[DFT (r2SCAN)] Mg4CdS5 (R3m): density = 2.65 g/cm³, energy above competing phases = 29 meV/atom, cohesive energy = 3.74 eV/atom
[r2SCAN+rVV10] Zn3Al2Te6 (zinc aluminum telluride) (R3): density = 5.15 g/cm³, energy above competing phases = 19 meV/atom, cohesive energy = 3.03 eV/atom
[DFT (r2SCAN)] Li2Si2O5 (Ccc2): density = 2.46 g/cm³, energy above competing phases = -2 meV/atom, cohesive energy = 5.80 eV/atom; vs observed: density 2.454 g/cm³ (orthorhombic)
[DFT (r2SCAN)] Y3SiN2 (P63/mmc): density = 5.11 g/cm³, energy above competing phases = 158 meV/atom, cohesive energy = 5.88 eV/atom, states at Fermi level = 0.17 per eV per atom
[DFT (r2SCAN)] FeSi-type PtAl: density = 12.70 g/cm³, energy above competing phases = -82 meV/atom, cohesive energy = 5.75 eV/atom, states at Fermi level = 0.14 per eV per atom; vs observed: density 12.8 g/cm³ (X-ray)
[r2SCAN+rVV10] ZrNi3Ge2 (C2/m): density = 8.33 g/cm³, energy above competing phases = 20 meV/atom, cohesive energy = 5.37 eV/atom, states at Fermi level = 0.50 per eV per atom
[r2SCAN+rVV10] Ag2AlBSe4 (I-4): density = 5.49 g/cm³, energy above competing phases = 33 meV/atom, cohesive energy = 3.81 eV/atom
[r2SCAN+rVV10] CuS2 (copper sulfide) (Pnnm): density = 4.38 g/cm³, energy above competing phases = -21 meV/atom, cohesive energy = 3.64 eV/atom, states at Fermi level = 0.41 per eV per atom; vs observed: CuS2 (pyrite type, Pa-3): density 4.24 g/cm³
[r2SCAN+rVV10] Sc4Co7Ge6 (scandium cobalt germanide) (Im-3m): density = 7.25 g/cm³, energy above competing phases = -31 meV/atom, cohesive energy = 5.04 eV/atom, states at Fermi level = 0.29 per eV per atom
[r2SCAN+rVV10] andalusite (Al2SiO5): density = 3.17 g/cm³, energy above competing phases = 18 meV/atom, cohesive energy = 6.57 eV/atom; vs observed: density 3.2 g/cm³ (andalusite, approximate)
[r2SCAN+U] PaVO5 (C2/c): density = 5.03 g/cm³, energy above competing phases = -12 meV/atom
[DFT (r2SCAN)] ZnIn2Te4 (I-4): density = 5.56 g/cm³, energy above competing phases = -16 meV/atom, cohesive energy = 2.70 eV/atom; vs observed: density 5.83 g/cm³ (defect chalcopyrite)